DFT results

| compound | symmetry | system | method | remark | result |
|---|---|---|---|---|---|
| bixbyite In2O3 | Ia-3 | Ge on In's site next to N on O's site, charge +1, spin 1/2, on the In site with 6 O at a mean 2.18 Å, about C1 symmetry, nucleus: In with 6 O at 2.12 to 2.29 Å, 4.06 Å from the atom with the most spin | hybrid DFT (HSE06) | this charge is never the stable one; the sign means little, as η is near 1 | ¹¹⁵In nuclear quadrupole coupling constant -139 MHz; EFG asymmetry parameter η 0.95 |
| clean molybdenum (110) surface | - | reaction Hf(NMe2)4 → Hf(NMe2)3* + NMe2* (Hf(NMe2)4 = tetrakis(dimethylamido)hafnium) at a full inhibitor layer of ethanol (bound by EtOH → C2H5O* + ½ H2; 5.9 per nm²), 1.54 nm² cell | rev-vdW-DF2//r²SCAN+rVV10 | not checked against measurements; a product has no bond to the surface, and might desorb | reaction energy before product desorption, relative to the separated reactants 1.85 eV |
| Si(100)-(2×1), with one OH and one H on each dimer, and every OH on the same side of the row | - | reaction O-H* + SiCl4 → O-SiCl3* + HCl (first ligand exchange), 1.18 nm² cell | r²SCAN+rVV10 | not checked against measurements | pre-reaction adsorption energy (negative = energetically favorable) -0.37 eV; reaction energy from separated reactants to separated products -0.56 eV; energy of reaction with all products still adsorbed, relative to the isolated reactants -0.77 eV; ΔE_des (gaseous product) 0.21 eV |
| polar orthorhombic (Pca21) HfO2 with Al on 3.12% of the cation sites and Ta on 3.12% of the cation sites | - | stress-free, one quasi-random Hf30AlTaO64 cell | hybrid DFT (HSE06) | - | mean static dielectric constant at fixed strain 21.5; κ along the long axis a (static, fixed strain) 18.6; low-frequency dielectric constant along [010], clamped cell 23.4; polar-axis (c) static dielectric constant, strain-clamped 22.6 |
| InGaZnO4 quenched into the amorphous state at 3 K ps⁻¹ | - | O atom (bonded to 2 In and 1 Zn at 1.94 to 2.10 Å) (the lower in coupling of 2 such), defect-free, quenched sample 3 | HSE06 on r²SCAN geometries | such values missed their lab check; a learned potential made the glass | ¹⁷O quadrupolar coupling constant C_Q 4.95 MHz |
| amorphous indium gallium zinc oxide with an atomic ratio of In:Ga:Zn = 10:1:1 | - | In atom (neighbours O at 2.13, 2.15, 2.16 and 2.17 Å; H at 1.82 Å; nearest metal In at 3.17 Å; 1.82 Å from the defect) at an O vacancy holding one H (charge -1; as H on metal; the missing O was bonded to 3 In; nearest metals In at 2.1 Å, In at 2.2 Å, In at 2.3 Å, In at 2.6 Å and In at 3.6 Å) | LAK on r²SCAN geometries | such values missed their lab check, which had only other elements; a learned potential made the glass; it may ionize in a larger cell; metals trap two of the electrons, and in HSE06 such forms are almost never as stable as charge +1 | ¹¹⁵In quadrupole coupling C_Q (eQV_zz/h) 297 MHz; EFG asymmetry parameter η 0.13 |
| gas-phase reaction ZrBr4 + H2O → ZrBr3(OH) + HBr | - | - | r²SCAN-D4//PBE0-D3(BJ) | not checked against measurements | ΔH(298 K) of reaction 15.9 kJ mol⁻¹ |
| cassiterite (SnO2) | - | Sn vacancy defect (Vac_Sn), charge -2, spin 1, about Ci symmetry, nucleus: Sn with 6 O at 1.97 to 2.11 Å, 3.41 Å from the atom with the most spin, mean of 2 alike | r²SCAN on HSE06 geometries | this charge is never the stable one; the isotropic part lacks core polarization | ¹¹⁹Sn isotropic hyperfine parameter 16.8 MHz; ¹¹⁹Sn dipolar hyperfine coupling T (A∥ = a_iso + 2T) -0.73 MHz |